According to r²SCAN, the (111) surface of CuMn2S4 [Fd-3m] has a specific surface energy of 0.6 J m-2.
At the r²SCAN level, a (110) slab of MnMoN2 [Pbcm] shows a specific surface energy of 2.3 J m-2.
At the r²SCAN+rVV10 level, a (112) slab of GaSn2Bi [I-42d] shows a specific surface energy of 0.6 J m-2.
According to r²SCAN, a (021) slab of Nd3Rh3Si [Cmcm] (remark: perhaps lowered by a distortion) has a specific surface energy of 1.1 J m-2.
According to r²SCAN+rVV10, a (10-17) slab of Sr3LaNb3O12 [R3] has a specific surface energy of 1.2 J m-2.
At the r²SCAN level, the (001) surface of Fe4CoSiB2 [I4/mcm] shows a specific surface energy of 2.2 J m-2.
According to r²SCAN, a (110) slab of MoPd7 [Fm-3m] has a specific surface energy of 1.8 J m-2.
According to r²SCAN, a (211) slab of Sr2CuN2 [I4/mmm] has a specific surface energy of 0.8 J m-2.
According to r²SCAN+rVV10, a (301) slab of Ag3Bi4O12 [Im-3] has a specific surface energy of 1.0 J m-2.
According to r²SCAN, the (10-1) surface of MnBO3 [C2/c] has a specific surface energy of 0.5 J m-2.
At the r²SCAN level, a (20-21) slab of Ti2AlC MAX phase shows a specific surface energy of 2.2 J m-2.
According to r²SCAN, a (331) slab of ordered AlSb0.25P0.75 [P-43m] (remark: may be polar) has a specific surface energy of 1.1 J m-2.
At the r²SCAN level, a (101) slab of LaAgMg2F8 [I4/mmm] (remark: perhaps lowered by a distortion) shows a specific surface energy of 0.2 J m-2.
At the r²SCAN level, the (100) surface of Cr3Te4 [C2/m] shows a specific surface energy of 0.2 J m-2.
According to r²SCAN+rVV10, a (110) slab of CoPt3Bi8 [P2/m] (spin polarization neglected) has a specific surface energy of 0.8 J m-2.
At the r²SCAN level, a (111) slab of alpha-PbO2-type calcium chloride shows a specific surface energy of 0.3 J m-2.
At the r²SCAN level, the (31-1) surface of BaAl4O7 [C2/c] shows a specific surface energy of 1.2 J m-2.
According to r²SCAN, a (10-10) slab of Ta2MnAl3 [P6_3/mmc] has a specific surface energy of 2.0 J m-2.
At the r²SCAN+rVV10 level, a (121) slab of HgZnSn2Sb4 [I-4] shows a specific surface energy of 0.6 J m-2.
At the r²SCAN+rVV10 level, the (001) surface of CuMgAuSiTe4 [I-4] shows a specific surface energy of 0.5 J m-2.
According to r²SCAN+U+rVV10, a (0001) slab of HoCrTeO6 [P-31c] has a specific surface energy of 1.7 J m-2.
At the r²SCAN+rVV10 level, a (101) slab of Zn5In2Te8 [C2] shows a specific surface energy of 0.5 J m-2.
At the r²SCAN level, the (011) surface of Nb13In3 [Amm2] shows a specific surface energy of 1.7 J m-2.
According to r²SCAN, a (210) slab of manganese nickel nitride antiperovskite has a specific surface energy of 1.7 J m-2.
At the r²SCAN level, a (131) slab of NdNiGe2 [Cmcm] (spin polarization neglected) shows a specific surface energy of 1.1 J m-2.
According to r²SCAN+rVV10, the (001) surface of Ba2NiZn [Amm2] (no spin) has a specific surface energy of 0.3 J m-2.
At the r²SCAN level, a (101) slab of Sc2Nb3Ge3 [Amm2] shows a specific surface energy of 1.9 J m-2.
At the r²SCAN level, a (10-1) slab of Fe8Al2Si [C2/m] shows a specific surface energy of 2.2 J m-2.
According to r²SCAN, a (111) slab of In3S4 [Fd-3m] has a specific surface energy of 0.0 J m-2.
According to r²SCAN, a (10-1) slab of lithium lanthanum tungstate [P-1] has a specific surface energy of 0.6 J m-2.
In the lab, InAs (F-43m) shows a surface energy of 0.43 J/m² (single crystal, (110) face, indentation). At the r²SCAN level, a (100) slab of zinc-blende indium arsenide [F-43m] shows a specific surface energy of 0.8 J m-2.
At the r²SCAN level, a (010) slab of Mg2GaPN4 [Pmn2_1] shows a specific surface energy of 1.6 J m-2.